Computed values

Compound	Case	Functional	Remark	Result
substrate-free Hf0.5Zr0.5O2 film 6 cation layers thick, cut parallel to the (110) plane of the tetragonal P42/nmc crystal	Miller indices referred to a 3.6 × 3.6 × 5.2 Å cell, alternating Hf and Zr planes, 1 NH3 adsorbed per 26 Å² cell on each surface	one-shot HSE06 on r²SCAN+rVV10 orbitals and geometries	not checked against measurements; it may have no barrier to the lower form; sensitive to the arrangement of H; only metastable; the k-mesh can miss a band edge	ionisation energy (mean of both faces) 7.01 eV; electron affinity (mean of both faces) 1.63 eV; computed band gap (counting any surface states) 5.38 eV
free-standing (100) slab of monoclinic (P21/c) HfO2 with 6 cation layers	1 × (O → 2 F) per face per cell, cell area 27 Å²	r²SCAN+rVV10	the same calculation in HSE06 missed its lab check; the k-mesh can miss a band edge	ionisation energy (from the bulk band edge, mean of both faces) 9.11 eV
free-standing (111) slab of monoclinic (P21/c) ZrO2 with 2 cation layers	after adsorption of 4 H2O per 49 Å² on each of the two surfaces	r²SCAN+rVV10	not checked against measurements; sensitive to the arrangement of H; the k-mesh can miss a band edge	ionisation energy (mean of both faces) 6.51 eV; electron affinity (mean of both faces) 1.93 eV; computed band gap (counting any surface states) 4.58 eV